ZrGeO₃ (#148), temperature: 300, mass of: Zr, mass: 46.0 by Boltzmann equation in r²SCAN+rVV10, with Zr's mass set to 46 → mean lattice thermal conductivity at 300 K by the Boltzmann equation in r2SCAN, with one element's mass changed 7.17 W/(m K), mean lattice thermal conductivity with one isotope of each element at 300 K by the Boltzmann equation in r2SCAN, with one element's mass changed 7.24 W/(m K), mean width of the phonons, as a share of their frequency, at 300 K by the Boltzmann equation in r2SCAN, with one element's mass changed 3.30 %, share of the lattice thermal conductivity that is tunnelling between modes at 300 K by the Boltzmann equation in r2SCAN, with one element's mass changed 5.32 %, share of the heat-carrying phonons' scattering that is by four-phonon collisions at 300 K by the Boltzmann equation in r2SCAN, with one element's mass changed 7.1 %, free path beyond which half of the heat is carried at 300 K by the Boltzmann equation in r2SCAN, with one element's mass changed 55.9 nm
ZnBe₃Se₄ (#215), temperature: 300, mass of: Zn, mass: 9.0 by Boltzmann equation in r²SCAN, with Zn's mass set to 9 → mean lattice thermal conductivity at 300 K by the Boltzmann equation in r2SCAN, with one element's mass changed 52.68 W/(m K), lattice thermal conductivity in its best direction at 300 K by the Boltzmann equation in r2SCAN, with one element's mass changed 52.68 W/(m K), lattice thermal conductivity in its worst direction at 300 K by the Boltzmann equation in r2SCAN, with one element's mass changed 52.68 W/(m K), ratio of the best direction's lattice thermal conductivity to the worst's at 300 K by the Boltzmann equation in r2SCAN, with one element's mass changed 1.00, mean lattice thermal conductivity with one isotope of each element at 300 K by the Boltzmann equation in r2SCAN, with one element's mass changed 78.73 W/(m K), mean width of the phonons, as a share of their frequency, at 300 K by the Boltzmann equation in r2SCAN, with one element's mass changed 0.33 %
Ba₂TeBr₂ (#164), temperature: 300, mass of: Br, mass: 35.5 by Boltzmann equation in r²SCAN+rVV10, with Br's mass set to 35.5 → mean lattice thermal conductivity at 300 K by the Boltzmann equation in r2SCAN, with one element's mass changed 2.07 W/(m K), lattice thermal conductivity in its best direction at 300 K by the Boltzmann equation in r2SCAN, with one element's mass changed 2.25 W/(m K), lattice thermal conductivity in its worst direction at 300 K by the Boltzmann equation in r2SCAN, with one element's mass changed 1.98 W/(m K), ratio of the best direction's lattice thermal conductivity to the worst's at 300 K by the Boltzmann equation in r2SCAN, with one element's mass changed 1.13, mean lattice thermal conductivity with one isotope of each element at 300 K by the Boltzmann equation in r2SCAN, with one element's mass changed 2.08 W/(m K), mean width of the phonons, as a share of their frequency, at 300 K by the Boltzmann equation in r2SCAN, with one element's mass changed 2.48 %
La₂TeS₂ (#164), temperature: 300, mass of: Te, mass: 79.0 by Boltzmann equation in r²SCAN+rVV10, with Te's mass set to 79 → mean lattice thermal conductivity at 300 K by the Boltzmann equation in r2SCAN, with one element's mass changed 4.84 W/(m K), lattice thermal conductivity in its best direction at 300 K by the Boltzmann equation in r2SCAN, with one element's mass changed 4.88 W/(m K), lattice thermal conductivity in its worst direction at 300 K by the Boltzmann equation in r2SCAN, with one element's mass changed 4.76 W/(m K), ratio of the best direction's lattice thermal conductivity to the worst's at 300 K by the Boltzmann equation in r2SCAN, with one element's mass changed 1.03, mean lattice thermal conductivity with one isotope of each element at 300 K by the Boltzmann equation in r2SCAN, with one element's mass changed 4.87 W/(m K), mean width of the phonons, as a share of their frequency, at 300 K by the Boltzmann equation in r2SCAN, with one element's mass changed 1.30 %
NaYSe₂ (#166), temperature: 300, mass of: Na, mass: 39.1 by Boltzmann equation in r²SCAN, with Na's mass set to 39.1 → mean lattice thermal conductivity at 300 K by the Boltzmann equation in r2SCAN, with one element's mass changed 3.46 W/(m K), lattice thermal conductivity in its best direction at 300 K by the Boltzmann equation in r2SCAN, with one element's mass changed 4.42 W/(m K), lattice thermal conductivity in its worst direction at 300 K by the Boltzmann equation in r2SCAN, with one element's mass changed 1.54 W/(m K), ratio of the best direction's lattice thermal conductivity to the worst's at 300 K by the Boltzmann equation in r2SCAN, with one element's mass changed 2.86, mean lattice thermal conductivity with one isotope of each element at 300 K by the Boltzmann equation in r2SCAN, with one element's mass changed 3.50 W/(m K), mean width of the phonons, as a share of their frequency, at 300 K by the Boltzmann equation in r2SCAN, with one element's mass changed 1.70 %
AgHg2AlTe4 (I-42m), temperature: 300, grain: 20, mass of: Hg, mass: 88.8 by Boltzmann equation in r²SCAN, with Hg's mass set to 88.8 → mean lattice thermal conductivity at 300 K by the Boltzmann equation in r2SCAN, with one element's mass changed 0.97 W/(m K), lattice thermal conductivity in its best direction at 300 K by the Boltzmann equation in r2SCAN, with one element's mass changed 0.99 W/(m K), lattice thermal conductivity in its worst direction at 300 K by the Boltzmann equation in r2SCAN, with one element's mass changed 0.93 W/(m K), ratio of the best direction's lattice thermal conductivity to the worst's at 300 K by the Boltzmann equation in r2SCAN, with one element's mass changed 1.07, mean lattice thermal conductivity with one isotope of each element at 300 K by the Boltzmann equation in r2SCAN, with one element's mass changed 0.97 W/(m K), mean width of the phonons, as a share of their frequency, at 300 K by the Boltzmann equation in r2SCAN, with one element's mass changed 5.74 %
Sc₂InO (#194), temperature: 300, grain: 20, mass of: In, mass: 60.0 by Boltzmann equation in r²SCAN, with In's mass set to 60 (remark: without scattering by electrons; metallic, and in good metals electrons carry most of the heat; the lattice part leaves out scattering by electrons, so may be too high) → mean lattice thermal conductivity at 300 K by the Boltzmann equation in r2SCAN, with one element's mass changed 11.92 W/(m K), lattice thermal conductivity in its best direction at 300 K by the Boltzmann equation in r2SCAN, with one element's mass changed 13.63 W/(m K), lattice thermal conductivity in its worst direction at 300 K by the Boltzmann equation in r2SCAN, with one element's mass changed 8.49 W/(m K), ratio of the best direction's lattice thermal conductivity to the worst's at 300 K by the Boltzmann equation in r2SCAN, with one element's mass changed 1.61, mean lattice thermal conductivity with one isotope of each element at 300 K by the Boltzmann equation in r2SCAN, with one element's mass changed 11.93 W/(m K), lattice thermal conductivity along a at 300 K by the Boltzmann equation in r2SCAN, with one element's mass changed 13.63 W/(m K)
Sc₂SnTe₄ (#12), temperature: 300, mass of: Sn, mass: 72.6 by Boltzmann equation in r²SCAN+rVV10, with Sn's mass set to 72.6 (remark: without scattering by electrons) → mean lattice thermal conductivity at 300 K by the Boltzmann equation in r2SCAN, with one element's mass changed 1.62 W/(m K), lattice thermal conductivity in its best direction at 300 K by the Boltzmann equation in r2SCAN, with one element's mass changed 2.08 W/(m K), lattice thermal conductivity in its worst direction at 300 K by the Boltzmann equation in r2SCAN, with one element's mass changed 1.27 W/(m K), ratio of the best direction's lattice thermal conductivity to the worst's at 300 K by the Boltzmann equation in r2SCAN, with one element's mass changed 1.64, mean lattice thermal conductivity with one isotope of each element at 300 K by the Boltzmann equation in r2SCAN, with one element's mass changed 1.63 W/(m K), lattice thermal conductivity along a at 300 K by the Boltzmann equation in r2SCAN, with one element's mass changed 1.27 W/(m K)
Ba₃In₂O₆ (#139), temperature: 300, grain: 20, mass of: In, mass: 45.0 by Boltzmann equation in r²SCAN, with In's mass set to 45 → mean lattice thermal conductivity at 300 K by the Boltzmann equation in r2SCAN, with one element's mass changed 2.74 W/(m K), lattice thermal conductivity in its best direction at 300 K by the Boltzmann equation in r2SCAN, with one element's mass changed 3.23 W/(m K), lattice thermal conductivity in its worst direction at 300 K by the Boltzmann equation in r2SCAN, with one element's mass changed 1.76 W/(m K), ratio of the best direction's lattice thermal conductivity to the worst's at 300 K by the Boltzmann equation in r2SCAN, with one element's mass changed 1.83, mean lattice thermal conductivity with one isotope of each element at 300 K by the Boltzmann equation in r2SCAN, with one element's mass changed 2.75 W/(m K), mean width of the phonons, as a share of their frequency, at 300 K by the Boltzmann equation in r2SCAN, with one element's mass changed 5.27 %
double perovskite Ca₂ScSbO₆, temperature: 300, mass of: Ca, mass: 87.6 by Boltzmann equation in r²SCAN, with Ca's mass set to 87.6 → mean lattice thermal conductivity at 300 K by the Boltzmann equation in r2SCAN, with one element's mass changed 5.59 W/(m K), lattice thermal conductivity in its best direction at 300 K by the Boltzmann equation in r2SCAN, with one element's mass changed 5.95 W/(m K), lattice thermal conductivity in its worst direction at 300 K by the Boltzmann equation in r2SCAN, with one element's mass changed 5.37 W/(m K), ratio of the best direction's lattice thermal conductivity to the worst's at 300 K by the Boltzmann equation in r2SCAN, with one element's mass changed 1.11, mean lattice thermal conductivity with one isotope of each element at 300 K by the Boltzmann equation in r2SCAN, with one element's mass changed 5.62 W/(m K), mean width of the phonons, as a share of their frequency, at 300 K by the Boltzmann equation in r2SCAN, with one element's mass changed 2.18 %
SrSn₂O₃ (#62), temperature: 300, mass of: Sr, mass: 40.1 by Boltzmann equation in r²SCAN, with Sr's mass set to 40.1 → mean lattice thermal conductivity at 300 K by the Boltzmann equation in r2SCAN, with one element's mass changed 3.53 W/(m K), lattice thermal conductivity in its best direction at 300 K by the Boltzmann equation in r2SCAN, with one element's mass changed 6.20 W/(m K), lattice thermal conductivity in its worst direction at 300 K by the Boltzmann equation in r2SCAN, with one element's mass changed 1.96 W/(m K), ratio of the best direction's lattice thermal conductivity to the worst's at 300 K by the Boltzmann equation in r2SCAN, with one element's mass changed 3.16, mean lattice thermal conductivity with one isotope of each element at 300 K by the Boltzmann equation in r2SCAN, with one element's mass changed 3.58 W/(m K), mean width of the phonons, as a share of their frequency, at 300 K by the Boltzmann equation in r2SCAN, with one element's mass changed 3.37 %
Cu₂HgSiSe₃S (#8), temperature: 300, mass of: Hg, mass: 112.4 by Boltzmann equation in r²SCAN, with Hg's mass set to 112.4 → mean lattice thermal conductivity at 300 K by the Boltzmann equation in r2SCAN, with one element's mass changed 1.68 W/(m K), lattice thermal conductivity in its best direction at 300 K by the Boltzmann equation in r2SCAN, with one element's mass changed 1.85 W/(m K), lattice thermal conductivity in its worst direction at 300 K by the Boltzmann equation in r2SCAN, with one element's mass changed 1.37 W/(m K), ratio of the best direction's lattice thermal conductivity to the worst's at 300 K by the Boltzmann equation in r2SCAN, with one element's mass changed 1.35, mean lattice thermal conductivity with one isotope of each element at 300 K by the Boltzmann equation in r2SCAN, with one element's mass changed 1.69 W/(m K), mean width of the phonons, as a share of their frequency, at 300 K by the Boltzmann equation in r2SCAN, with one element's mass changed 4.31 %
ordered Hg₀.₂Cd₀.₈S (#160), temperature: 300, mass of: Hg, mass: 112.4 by Boltzmann equation in r²SCAN+rVV10, with Hg's mass set to 112.4 → mean lattice thermal conductivity at 300 K by the Boltzmann equation in r2SCAN, with one element's mass changed 2.43 W/(m K), lattice thermal conductivity in its best direction at 300 K by the Boltzmann equation in r2SCAN, with one element's mass changed 2.75 W/(m K), lattice thermal conductivity in its worst direction at 300 K by the Boltzmann equation in r2SCAN, with one element's mass changed 1.79 W/(m K), ratio of the best direction's lattice thermal conductivity to the worst's at 300 K by the Boltzmann equation in r2SCAN, with one element's mass changed 1.54, mean lattice thermal conductivity with one isotope of each element at 300 K by the Boltzmann equation in r2SCAN, with one element's mass changed 2.47 W/(m K), mean width of the phonons, as a share of their frequency, at 300 K by the Boltzmann equation in r2SCAN, with one element's mass changed 3.59 %
Cu2ZrTe2Se (C2/m), temperature: 300, mass of: Cu, mass: 16.0 by Boltzmann equation in r²SCAN, with Cu's mass set to 16 → mean lattice thermal conductivity at 300 K by the Boltzmann equation in r2SCAN, with one element's mass changed 4.33 W/(m K), lattice thermal conductivity in its best direction at 300 K by the Boltzmann equation in r2SCAN, with one element's mass changed 6.77 W/(m K), lattice thermal conductivity in its worst direction at 300 K by the Boltzmann equation in r2SCAN, with one element's mass changed 2.38 W/(m K), ratio of the best direction's lattice thermal conductivity to the worst's at 300 K by the Boltzmann equation in r2SCAN, with one element's mass changed 2.85, mean lattice thermal conductivity with one isotope of each element at 300 K by the Boltzmann equation in r2SCAN, with one element's mass changed 4.38 W/(m K), mean width of the phonons, as a share of their frequency, at 300 K by the Boltzmann equation in r2SCAN, with one element's mass changed 2.50 %
Lu2S3 (R-3c), temperature: 300, mass of: Lu, mass: 114.8 by Boltzmann equation in r²SCAN, with Lu's mass set to 114.8 → mean lattice thermal conductivity at 300 K by the Boltzmann equation in r2SCAN, with one element's mass changed 7.08 W/(m K), lattice thermal conductivity in its best direction at 300 K by the Boltzmann equation in r2SCAN, with one element's mass changed 8.13 W/(m K), lattice thermal conductivity in its worst direction at 300 K by the Boltzmann equation in r2SCAN, with one element's mass changed 6.56 W/(m K), ratio of the best direction's lattice thermal conductivity to the worst's at 300 K by the Boltzmann equation in r2SCAN, with one element's mass changed 1.24, mean lattice thermal conductivity with one isotope of each element at 300 K by the Boltzmann equation in r2SCAN, with one element's mass changed 7.09 W/(m K), mean width of the phonons, as a share of their frequency, at 300 K by the Boltzmann equation in r2SCAN, with one element's mass changed 1.69 %
MoSi2-type OsAl₂, temperature: 300, mass of: Al, mass: 9.0 by Boltzmann equation in r²SCAN, with Al's mass set to 9 → mean lattice thermal conductivity at 300 K by the Boltzmann equation in r2SCAN, with one element's mass changed 37.30 W/(m K), lattice thermal conductivity in its best direction at 300 K by the Boltzmann equation in r2SCAN, with one element's mass changed 39.49 W/(m K), lattice thermal conductivity in its worst direction at 300 K by the Boltzmann equation in r2SCAN, with one element's mass changed 32.93 W/(m K), ratio of the best direction's lattice thermal conductivity to the worst's at 300 K by the Boltzmann equation in r2SCAN, with one element's mass changed 1.20, mean lattice thermal conductivity with one isotope of each element at 300 K by the Boltzmann equation in r2SCAN, with one element's mass changed 39.79 W/(m K), mean width of the phonons, as a share of their frequency, at 300 K by the Boltzmann equation in r2SCAN, with one element's mass changed 0.83 %
La₂Sn₂O₇ (#227), temperature: 300, mass of: La, mass: 175.0 by Boltzmann equation in r²SCAN, with La's mass set to 175 → mean lattice thermal conductivity at 300 K by the Boltzmann equation in r2SCAN, with one element's mass changed 6.94 W/(m K), lattice thermal conductivity in its best direction at 300 K by the Boltzmann equation in r2SCAN, with one element's mass changed 6.94 W/(m K), lattice thermal conductivity in its worst direction at 300 K by the Boltzmann equation in r2SCAN, with one element's mass changed 6.94 W/(m K), ratio of the best direction's lattice thermal conductivity to the worst's at 300 K by the Boltzmann equation in r2SCAN, with one element's mass changed 1.00, mean lattice thermal conductivity with one isotope of each element at 300 K by the Boltzmann equation in r2SCAN, with one element's mass changed 6.96 W/(m K), mean width of the phonons, as a share of their frequency, at 300 K by the Boltzmann equation in r2SCAN, with one element's mass changed 2.00 %
Na₃Zn₂SbO₆ (#12), temperature: 300, mass of: Na, mass: 6.9 by Boltzmann equation in r²SCAN, with Na's mass set to 6.9 → mean lattice thermal conductivity at 300 K by the Boltzmann equation in r2SCAN, with one element's mass changed 5.53 W/(m K), lattice thermal conductivity in its best direction at 300 K by the Boltzmann equation in r2SCAN, with one element's mass changed 6.23 W/(m K), lattice thermal conductivity in its worst direction at 300 K by the Boltzmann equation in r2SCAN, with one element's mass changed 4.42 W/(m K), ratio of the best direction's lattice thermal conductivity to the worst's at 300 K by the Boltzmann equation in r2SCAN, with one element's mass changed 1.41, mean lattice thermal conductivity with one isotope of each element at 300 K by the Boltzmann equation in r2SCAN, with one element's mass changed 5.58 W/(m K), mean width of the phonons, as a share of their frequency, at 300 K by the Boltzmann equation in r2SCAN, with one element's mass changed 3.17 %
CuInSiS₄ (#82), temperature: 300, mass of: Cu, mass: 300.0 by Boltzmann equation in r²SCAN, with Cu's mass set to 300 → mean lattice thermal conductivity at 300 K by the Boltzmann equation in r2SCAN, with one element's mass changed 3.18 W/(m K), lattice thermal conductivity in its best direction at 300 K by the Boltzmann equation in r2SCAN, with one element's mass changed 3.54 W/(m K), lattice thermal conductivity in its worst direction at 300 K by the Boltzmann equation in r2SCAN, with one element's mass changed 3.00 W/(m K), ratio of the best direction's lattice thermal conductivity to the worst's at 300 K by the Boltzmann equation in r2SCAN, with one element's mass changed 1.18, mean lattice thermal conductivity with one isotope of each element at 300 K by the Boltzmann equation in r2SCAN, with one element's mass changed 3.21 W/(m K), mean width of the phonons, as a share of their frequency, at 300 K by the Boltzmann equation in r2SCAN, with one element's mass changed 2.03 %
Ca₃Se₂S (#9), temperature: 300, mass of: Ca, mass: 24.3 by Boltzmann equation in r²SCAN+rVV10, with Ca's mass set to 24.3 → mean lattice thermal conductivity at 300 K by the Boltzmann equation in r2SCAN, with one element's mass changed 3.02 W/(m K), lattice thermal conductivity in its best direction at 300 K by the Boltzmann equation in r2SCAN, with one element's mass changed 3.21 W/(m K), lattice thermal conductivity in its worst direction at 300 K by the Boltzmann equation in r2SCAN, with one element's mass changed 2.74 W/(m K), ratio of the best direction's lattice thermal conductivity to the worst's at 300 K by the Boltzmann equation in r2SCAN, with one element's mass changed 1.17, mean lattice thermal conductivity with one isotope of each element at 300 K by the Boltzmann equation in r2SCAN, with one element's mass changed 3.06 W/(m K), mean width of the phonons, as a share of their frequency, at 300 K by the Boltzmann equation in r2SCAN, with one element's mass changed 1.61 %
NaTa3O8 (Ibam), temperature: 300, mass of: Na, mass: 107.9 by Boltzmann equation in r²SCAN, with Na's mass set to 107.9 → mean lattice thermal conductivity at 300 K by the Boltzmann equation in r2SCAN, with one element's mass changed 2.70 W/(m K), lattice thermal conductivity in its best direction at 300 K by the Boltzmann equation in r2SCAN, with one element's mass changed 3.55 W/(m K), lattice thermal conductivity in its worst direction at 300 K by the Boltzmann equation in r2SCAN, with one element's mass changed 2.25 W/(m K), ratio of the best direction's lattice thermal conductivity to the worst's at 300 K by the Boltzmann equation in r2SCAN, with one element's mass changed 1.58, mean lattice thermal conductivity with one isotope of each element at 300 K by the Boltzmann equation in r2SCAN, with one element's mass changed 2.70 W/(m K), mean width of the phonons, as a share of their frequency, at 300 K by the Boltzmann equation in r2SCAN, with one element's mass changed 3.56 %
orthorhombic LaScO₃, temperature: 300, mass of: La, mass: 88.9 by Boltzmann equation in r²SCAN, with La's mass set to 88.9 → mean lattice thermal conductivity at 300 K by the Boltzmann equation in r2SCAN, with one element's mass changed 5.30 W/(m K), lattice thermal conductivity in its best direction at 300 K by the Boltzmann equation in r2SCAN, with one element's mass changed 5.66 W/(m K), lattice thermal conductivity in its worst direction at 300 K by the Boltzmann equation in r2SCAN, with one element's mass changed 4.74 W/(m K), ratio of the best direction's lattice thermal conductivity to the worst's at 300 K by the Boltzmann equation in r2SCAN, with one element's mass changed 1.19, mean lattice thermal conductivity with one isotope of each element at 300 K by the Boltzmann equation in r2SCAN, with one element's mass changed 5.31 W/(m K), mean width of the phonons, as a share of their frequency, at 300 K by the Boltzmann equation in r2SCAN, with one element's mass changed 2.35 %
Li₂Ga₇ (#8), temperature: 300, mass of: Li, mass: 1.0 by Boltzmann equation in r²SCAN, with Li's mass set to 1 → mean lattice thermal conductivity at 300 K by the Boltzmann equation in r2SCAN, with one element's mass changed 1.57 W/(m K), lattice thermal conductivity in its best direction at 300 K by the Boltzmann equation in r2SCAN, with one element's mass changed 1.79 W/(m K), lattice thermal conductivity in its worst direction at 300 K by the Boltzmann equation in r2SCAN, with one element's mass changed 1.43 W/(m K), ratio of the best direction's lattice thermal conductivity to the worst's at 300 K by the Boltzmann equation in r2SCAN, with one element's mass changed 1.26, mean lattice thermal conductivity with one isotope of each element at 300 K by the Boltzmann equation in r2SCAN, with one element's mass changed 1.58 W/(m K), mean width of the phonons, as a share of their frequency, at 300 K by the Boltzmann equation in r2SCAN, with one element's mass changed 6.43 %
ordered Mg₀.₅Hg₀.₅Te (#122), temperature: 300, mass of: Hg, mass: 111.3 by Boltzmann equation in r²SCAN+rVV10, with Hg's mass set to 111.3 → mean lattice thermal conductivity at 300 K by the Boltzmann equation in r2SCAN, with one element's mass changed 0.97 W/(m K), lattice thermal conductivity in its best direction at 300 K by the Boltzmann equation in r2SCAN, with one element's mass changed 0.98 W/(m K), lattice thermal conductivity in its worst direction at 300 K by the Boltzmann equation in r2SCAN, with one element's mass changed 0.96 W/(m K), ratio of the best direction's lattice thermal conductivity to the worst's at 300 K by the Boltzmann equation in r2SCAN, with one element's mass changed 1.03, mean lattice thermal conductivity with one isotope of each element at 300 K by the Boltzmann equation in r2SCAN, with one element's mass changed 0.98 W/(m K), mean width of the phonons, as a share of their frequency, at 300 K by the Boltzmann equation in r2SCAN, with one element's mass changed 3.99 %
SrLu₂S₄ (#62), temperature: 300, mass of: S, mass: 79.0 by Boltzmann equation in r²SCAN, with S's mass set to 79 → mean lattice thermal conductivity at 300 K by the Boltzmann equation in r2SCAN, with one element's mass changed 2.50 W/(m K), lattice thermal conductivity in its best direction at 300 K by the Boltzmann equation in r2SCAN, with one element's mass changed 3.98 W/(m K), lattice thermal conductivity in its worst direction at 300 K by the Boltzmann equation in r2SCAN, with one element's mass changed 1.56 W/(m K), ratio of the best direction's lattice thermal conductivity to the worst's at 300 K by the Boltzmann equation in r2SCAN, with one element's mass changed 2.55, mean lattice thermal conductivity with one isotope of each element at 300 K by the Boltzmann equation in r2SCAN, with one element's mass changed 2.52 W/(m K), mean width of the phonons, as a share of their frequency, at 300 K by the Boltzmann equation in r2SCAN, with one element's mass changed 1.22 %
Cu2ZnSiSeS3 (Cm), temperature: 300, mass of: Si, mass: 72.6 by Boltzmann equation in r²SCAN, with Si's mass set to 72.6 → mean lattice thermal conductivity at 300 K by the Boltzmann equation in r2SCAN, with one element's mass changed 7.12 W/(m K), lattice thermal conductivity in its best direction at 300 K by the Boltzmann equation in r2SCAN, with one element's mass changed 7.86 W/(m K), lattice thermal conductivity in its worst direction at 300 K by the Boltzmann equation in r2SCAN, with one element's mass changed 6.60 W/(m K), ratio of the best direction's lattice thermal conductivity to the worst's at 300 K by the Boltzmann equation in r2SCAN, with one element's mass changed 1.19, mean lattice thermal conductivity with one isotope of each element at 300 K by the Boltzmann equation in r2SCAN, with one element's mass changed 7.19 W/(m K), mean width of the phonons, as a share of their frequency, at 300 K by the Boltzmann equation in r2SCAN, with one element's mass changed 2.45 %
K₂NaAlAs₂ (#72), temperature: 300, mass of: Na, mass: 6.9 by Boltzmann equation in r²SCAN+rVV10, with Na's mass set to 6.9 → mean lattice thermal conductivity at 300 K by the Boltzmann equation in r2SCAN, with one element's mass changed 2.65 W/(m K), lattice thermal conductivity in its best direction at 300 K by the Boltzmann equation in r2SCAN, with one element's mass changed 3.99 W/(m K), lattice thermal conductivity in its worst direction at 300 K by the Boltzmann equation in r2SCAN, with one element's mass changed 1.48 W/(m K), ratio of the best direction's lattice thermal conductivity to the worst's at 300 K by the Boltzmann equation in r2SCAN, with one element's mass changed 2.69, mean lattice thermal conductivity with one isotope of each element at 300 K by the Boltzmann equation in r2SCAN, with one element's mass changed 2.66 W/(m K), mean width of the phonons, as a share of their frequency, at 300 K by the Boltzmann equation in r2SCAN, with one element's mass changed 1.70 %
melilite-type Sr₂ZnSi₂O₇, temperature: 300, mass of: Zn, mass: 24.3 by Boltzmann equation in r²SCAN, with Zn's mass set to 24.3 → mean lattice thermal conductivity at 300 K by the Boltzmann equation in r2SCAN, with one element's mass changed 2.52 W/(m K), lattice thermal conductivity in its best direction at 300 K by the Boltzmann equation in r2SCAN, with one element's mass changed 2.73 W/(m K), lattice thermal conductivity in its worst direction at 300 K by the Boltzmann equation in r2SCAN, with one element's mass changed 2.09 W/(m K), ratio of the best direction's lattice thermal conductivity to the worst's at 300 K by the Boltzmann equation in r2SCAN, with one element's mass changed 1.31, mean lattice thermal conductivity with one isotope of each element at 300 K by the Boltzmann equation in r2SCAN, with one element's mass changed 2.53 W/(m K), mean width of the phonons, as a share of their frequency, at 300 K by the Boltzmann equation in r2SCAN, with one element's mass changed 3.32 %
Cs2Zn3SnP4 (C222), temperature: 300, mass of: Cs, mass: 23.0 by Boltzmann equation in r²SCAN+rVV10, with Cs's mass set to 23 → mean lattice thermal conductivity at 300 K by the Boltzmann equation in r2SCAN, with one element's mass changed 2.02 W/(m K), lattice thermal conductivity in its best direction at 300 K by the Boltzmann equation in r2SCAN, with one element's mass changed 2.58 W/(m K), lattice thermal conductivity in its worst direction at 300 K by the Boltzmann equation in r2SCAN, with one element's mass changed 0.96 W/(m K), ratio of the best direction's lattice thermal conductivity to the worst's at 300 K by the Boltzmann equation in r2SCAN, with one element's mass changed 2.69, mean lattice thermal conductivity with one isotope of each element at 300 K by the Boltzmann equation in r2SCAN, with one element's mass changed 2.04 W/(m K), mean width of the phonons, as a share of their frequency, at 300 K by the Boltzmann equation in r2SCAN, with one element's mass changed 3.80 %
spinel ZnSc₂O₄, temperature: 300, grain: 20, mass of: Sc, mass: 102.9 by Boltzmann equation in r²SCAN, with Sc's mass set to 102.9 → mean lattice thermal conductivity at 300 K by the Boltzmann equation in r2SCAN, with one element's mass changed 14.65 W/(m K), lattice thermal conductivity in its best direction at 300 K by the Boltzmann equation in r2SCAN, with one element's mass changed 14.65 W/(m K), lattice thermal conductivity in its worst direction at 300 K by the Boltzmann equation in r2SCAN, with one element's mass changed 14.65 W/(m K), ratio of the best direction's lattice thermal conductivity to the worst's at 300 K by the Boltzmann equation in r2SCAN, with one element's mass changed 1.00, mean lattice thermal conductivity with one isotope of each element at 300 K by the Boltzmann equation in r2SCAN, with one element's mass changed 14.80 W/(m K), mean width of the phonons, as a share of their frequency, at 300 K by the Boltzmann equation in r2SCAN, with one element's mass changed 1.97 %
ZnInGaO4 (R3m), temperature: 300, mass of: In, mass: 52.0 by Boltzmann equation in r²SCAN, with In's mass set to 52 → mean lattice thermal conductivity at 300 K by the Boltzmann equation in r2SCAN, with one element's mass changed 20.58 W/(m K), lattice thermal conductivity in its best direction at 300 K by the Boltzmann equation in r2SCAN, with one element's mass changed 23.88 W/(m K), lattice thermal conductivity in its worst direction at 300 K by the Boltzmann equation in r2SCAN, with one element's mass changed 13.99 W/(m K), ratio of the best direction's lattice thermal conductivity to the worst's at 300 K by the Boltzmann equation in r2SCAN, with one element's mass changed 1.71, mean lattice thermal conductivity with one isotope of each element at 300 K by the Boltzmann equation in r2SCAN, with one element's mass changed 21.05 W/(m K), mean width of the phonons, as a share of their frequency, at 300 K by the Boltzmann equation in r2SCAN, with one element's mass changed 1.27 %
SrCa2Y6O12 (P-6), temperature: 300, mass of: Sr, mass: 137.3 by Boltzmann equation in r²SCAN, with Sr's mass set to 137.3 → mean lattice thermal conductivity at 300 K by the Boltzmann equation in r2SCAN, with one element's mass changed 1.73 W/(m K), lattice thermal conductivity in its best direction at 300 K by the Boltzmann equation in r2SCAN, with one element's mass changed 2.86 W/(m K), lattice thermal conductivity in its worst direction at 300 K by the Boltzmann equation in r2SCAN, with one element's mass changed 1.17 W/(m K), ratio of the best direction's lattice thermal conductivity to the worst's at 300 K by the Boltzmann equation in r2SCAN, with one element's mass changed 2.44, mean lattice thermal conductivity with one isotope of each element at 300 K by the Boltzmann equation in r2SCAN, with one element's mass changed 1.74 W/(m K), mean width of the phonons, as a share of their frequency, at 300 K by the Boltzmann equation in r2SCAN, with one element's mass changed 6.46 %